Simulation summary

Calculations on monoclinic Ta₅NbN₆ (Cm, No. 8) (ε_[100] = +1%, uniaxial) with DFT-PBEsol (remark: doubtful) yield a density of states within about 0.4 eV of the Fermi energy of 0.114 states/eV per atom.
Calculations on monoclinic Hf₂CN (Pm, No. 6) (sheared by +3.6% between the [001] and [100] axes) with optB88-vdW yield a density of states within about 0.4 eV of the Fermi energy of 0.224 states/eV per atom.
Calculations on monoclinic W₅Mo₂C₇ (Cm, No. 8) (ε_[001] = +2.4%, uniaxial) with DFT-r2SCAN yield a density of states within about 0.4 eV of the Fermi energy of 0.161 states/eV per atom, a strain energy per atom of 12.10 meV atom⁻¹ and a uniaxial stress (+ tensile, − compressive) of 15.21 GPa.
With DFT-r2SCAN, we obtain for C36 NbCo₂ (P6₃/mmc, No. 194) (at p = 10 GPa) a density of states within about 0.4 eV of the Fermi energy of 1.353 states/eV per atom.
Calculations on rhombohedral HfNbCN (R3m, No. 160) with RPBE yield a density of states within about 0.4 eV of the Fermi energy of 0.328 states/eV per atom.
Calculations on orthorhombic RhCo (Imma, No. 74) with DFT-PBE yield a density of states within about 0.4 eV of the Fermi energy of 1.437 states/eV per atom, a spin polarisation near the Fermi level of -17.95 % and a largest atomic spin magnetic moment of 1.751 μ_B.
Calculations on W3VS8 (Pmm2) with DFT (LDA) yield a density of states within about 0.4 eV of the Fermi energy of 0.234 states/eV per atom.
Calculations on orthorhombic NbRu₂IrO₈ (Cmm2, No. 35) (ε_[001] = -1%, uniaxial) with DFT-PBE yield a density of states within about 0.4 eV of the Fermi energy of 0.477 states/eV per atom.